{"formula": "hexagonal TiIrGe", "sg": "#190", "case": "neutral Ge antisite on the Ir site (Ge_Ir) (10-fold site), 36-atom cell, μi = μi(pure element)", "xc": "PET-MAD-S 1.6 (machine-learned potential)", "energy of formation [eV]": 1.87}
{"formula": "tetragonal VW₂Si₆(110)", "sg": "#139", "case": "thickness t = 6.7 Å", "xc": "PBEsol+DMFT", "max. long-lived d moment (PM state) [μB]": 0.954, "largest unscreened (instantaneous) d-shell local moment [μB]": 2.097, "effective mass enhancement": 1.256}
{"formula": "Na2PtS2", "sg": "Immm", "case": "(100) surface, 10.6 Å film", "xc": "HSE06 hybrid DFT", "remark": "doubtful: it includes the strain energy of another functional's geometry", "surface energy γ [J/m^2]": 1.35}
{"formula": "triclinic ordered GaAs₀.₃₇₅Sb₀.₆₂₅", "sg": "#1", "case": "neutral As vacancy (V_As) (site 1 of 3), 32 atoms/cell", "xc": "HSE06 hybrid DFT", "density of states within about 0.4 eV of the Fermi energy [states/eV per atom]": 0.088}
{"formula": "hexagonal ordered Ge₁.₅Si₁.₅N₄", "sg": "#174", "xc": "DFT (PBEsol)", "strong-absorption edge at α = 10 × 10⁴ cm⁻¹ [eV]": 4.683, "reflectance R at λ = 589 nm [%]": 14.90, "refractive index at 589 nm": 2.257, "Im(ñ) at 589 nm": 0.000, "refractive index at 193 nm": 2.769, "Im(ñ) at 193 nm": 0.932}
{"formula": "rhombohedral Ga₈NP₇", "sg": "#146", "case": "neutral Ga antisite on the P site (Ga_P) (site 3 of 3), 32 atoms/cell", "xc": "r2SCAN meta-GGA", "mean outward displacement of first-shell atoms from the defect site [Å]": 0.028, "greatest distance moved by any host atom [Å]": 0.286}
{"formula": "filled skutterudite YRu₄P₁₂", "case": "Cl-on-P substitution (Cl_P), 1 in every 24 substituted", "xc": "DFT (PBEsol)", "density of states within about 0.4 eV of the Fermi energy [states/eV per atom]": 0.120}
{"formula": "K2PbSn2Se4", "sg": "C2/m", "case": "(010) surface, 6.2 Å film", "xc": "HISS+SOC", "electron affinity [eV]": 3.42}
{"formula": "tetragonal Pd₃Au₁₂In", "sg": "#123", "case": "neutral Au self-interstitial (Auᵢ), 32 atoms/cell", "xc": "DFT (PBEsol)", "density of states within about 0.4 eV of the Fermi energy [states/eV per atom]": 0.309}
{"formula": "AlB2-type YB2", "sg": "P6/mmm", "case": "(10-11) surface, 15.9 Å film", "xc": "r2SCAN meta-GGA", "density of states within about 0.2 eV of the Fermi energy [states/eV per atom]": 0.288}
{"formula": "monoclinic PdAgO₂(100)", "sg": "#12", "case": "thickness t = 5.7 Å", "xc": "WC", "remark": "doubtful: it includes the strain energy of another functional's geometry", "surface energy γ [J/m^2]": 1.12}
{"formula": "In₃Ga₃SSe₅", "case": "Pb-on-Ga substitution (Pb_Ga) (next to 1 In, 2 S and 1 Se) in a sheet, 1 in every 9 substituted", "xc": "DFT (PBEsol)", "ΔE_sub [eV]": 1.32}
{"formula": "Lu₂Ni₂In", "case": "(100)-cut slab, thickness ≈ 7 Å", "xc": "BEEF-vdW", "density of states within about 0.2 eV of the Fermi energy [states/eV per atom]": 0.741}
{"formula": "rhombohedral Rb₃Ag₃As₂", "sg": "#166", "xc": "r2SCAN meta-GGA", "heat of formation [eV/atom]": -0.44}
{"formula": "ScAuSn", "case": "(101̄0)-cut slab, around 8 Å in thickness, indices relative to the ordered structure's axes, outermost Au exchanged for Ag", "xc": "DFT (PBEsol)", "average nearest-neighbor distance [Å]": 2.797, "vertical height h between the lowest and highest atoms [Å]": 6.673, "dNN between a substituted site and the rest of the film [Å]": 2.718}
{"formula": "MgZnIn4O8", "sg": "R3m", "case": "Cd substituting for In (4-fold site), 12.5% Cd", "xc": "B3LYP", "theoretical HOMO-LUMO gap [eV]": 0.000, "net spin magnetic moment per cell [μB]": 1, "maximum local spin moment [μB]": 0.174}